Simulation summary

formula  space group  system  method  E$_{B}$ referred to the Fermi level [eV]  XPS binding energy shift [eV]  core-level shift in the initial-state approximation [eV]  final-state contribution to the core-level shift [eV]
Cu$_{7}$Ag  Fm-3m  silver 3d core state, reference: silver, in space group 225  r2SCAN meta-GGA  368.68  0.38  0.57  -0.19
BaZn$_{2}$  C2/c  zinc 2p core state, reference: zinc, in space group 194  r2SCAN meta-GGA  1021.29  -0.51  -0.44  -0.07
Ni$_{3}$Ga$_{4}$  Ia-3d  gallium 2p core state, reference: gallium, in space group 64  r2SCAN meta-GGA  1116.53  0.13  0.02  0.11
BaAg$_{2}$Sn  R-3m  tin 3d core state, reference: white tin, in space group 141  r2SCAN meta-GGA  484.78  -0.12  -0.24  0.12